Simulation summary

Compound	Space group	Theory	Result
Ti2ScN	R3m	optPBE-vdW	electronic density of states near the Fermi level (within about 0.2 eV) 0.985 states/eV per atom; Fermi velocity averaged over the Fermi surface 1.758 10⁵ m/s
HgPb$_3$Se$_4$	No. 123	DFT-r2SCAN	electronic density of states near the Fermi level (within about 0.2 eV) 0.108 states/eV per atom